{"formula": "chlorine-passivated α-Al₂O₃(0001), 5.1 terminal Cl + 5.1 bridging OH per nm²", "case": "Si atom (in SiH3; bonded to 3 H, and to 3 O of the surface) of the adsorbed product of the step O-H* + SiH3(NiPr2) → O-SiH3* + HNiPr2, at a coverage of 0.73/nm²", "xc": "PBEsol ΔSCF on r2SCAN+rVV10 geometries", "remark": "its lab check passed, but had no case like this; the product may have lower forms", "Si 2p3/2 binding energy (referenced to the vacuum level of the adsorbate-free surface, calibrated to one measured line) [eV]": 108.10}
{"formula": "clean (101)-oriented anatase-type TiO₂ surface", "case": "Si atom (in F3Si; bonded to 3 F, and to O of the surface) of reacted SiF4 (split into F3Si (on O and Ti) and F (on Ti)), at a coverage of 0.86/nm²", "xc": "PBEsol ΔSCF on r2SCAN+rVV10 geometries", "remark": "its lab check passed, but had no case like this; other products may be lower", "Si 2p3/2 binding energy (referenced to the vacuum level of the adsorbate-free surface, calibrated to one measured line) [eV]": 109.13}
{"formula": "pristine Si₀.₅Ge₀.₅(100) with buckled dimers in a p(2×2) arrangement", "case": "surface Si atom (bonded to 2 Ge and Si, and to Mo of the adsorbate; 0.5 Å below the adsorbate-free surface's top heavy atom) beside reacted Mo(CO)6 (split into C5MoO5 (on Ge and Si) and CO (on Si)), at a coverage of 0.82/nm²", "xc": "r2SCAN ΔSCF on r2SCAN+rVV10 geometries", "remark": "its lab check passed, but had no case like this; one random arrangement of the alloy; other products may be lower", "Si 2p3/2 binding energy (referenced to the vacuum level of the adsorbate-free surface, calibrated to one measured line) [eV]": 103.99, "XPS chemical shift of Si 2p3/2 from the substrate component [eV]": -0.22, "Si 2p3/2 BE shift from the substrate line (initial-state part only) [eV]": -0.07, "final-state relaxation term in BE(Si 2p3/2) − BE(substrate Si 2p3/2) [eV]": -0.15}
{"formula": "bare Si(111), with adatoms and rest atoms (2×2)", "case": "surface Si atom (bonded to 4 Si; 1.1 Å below the adsorbate-free surface's top heavy atom; one of 2 alike) beside reacted AlMe2Cl (split into CH3AlCl (on Si) and CH3 (on Si)), coverage 0.65 per nm²", "xc": "PBEsol ΔSCF on r2SCAN+rVV10 geometries", "remark": "its lab check passed, but had no case like this; the real surface's full reconstruction is left out; other products may be lower", "Si 2p3/2 binding energy (referenced to the vacuum level of the adsorbate-free surface, calibrated to one measured line) [eV]": 104.27, "XPS chemical shift of Si 2p3/2 from the substrate component [eV]": 0.05}